Calculated properties

GaTa3N6 in Cmc21 / r2SCANh / net magnetic moment μ 0.00 Bohr magnetons per atom
La2Ti3O9 in C2/m / r2SCANh (remark: without LO-TO splitting) / highest optical phonon frequency at Γ 880 cm-1
Ti5ON4 in P63/mmc / r2SCAN / relative width of the superconducting gap distribution on the Fermi surface in r2SCAN, with any spin-orbit coupling correction 39 % / clean-limit London penetration depth (r2SCAN, with any spin-orbit correction) 59 nm / clean-limit coherence length (r2SCAN, with any SOC correction) 24 nm / product λ⟨ω²⟩ of EPC constant and mean square phonon frequency in r2SCAN, with any SOC correction 1184 meV² / α²F-weighted log-average phonon energy from r2SCAN, including any correction for SOC 30.7 meV / clean-limit depairing current density 121 MA/cm²
LiY3S4 in Pm-3m / r2SCAN / G-modulus 55 GPa / modulus of elasticity 136 GPa
(0001)-oriented Pb3Cd2O8 surface in P63mc / r2SCAN (remark: may be polar) / specific surface energy 0.60 J m-2
Ag5Zn3Al3 in R3m / r2SCAN / current spin polarisation (positive for majority spin) 0.00 % / smallest principal plasma frequency 5.95 eV / highest Drude plasma frequency along any direction 6.46 eV / product of bulk resistivity and electron mean free path 14.4 10⁻¹⁶ Ω m² / ρλ along the best axis 13.6 10⁻¹⁶ Ω m² / resistivity × electron MFP, worst axis 16.1 10⁻¹⁶ Ω m²
MoO3 (molybdenum trioxide) in Pmc21 / HSE06 with independent particles / Abbe value based on the HSE06 electronic structure 16.5 / electronic dielectric constant ε∞ (HSE06, IPA) 5.13 / optical absorption coefficient at 193 nm (HSE06 bands) 135.10 per μm; vs lab value: MoO3 (Pnma): electronic permittivity 5.7
(10-11)-oriented LiCa2Pd3 surface in R-3m / r2SCAN / specific surface energy 1.01 J m-2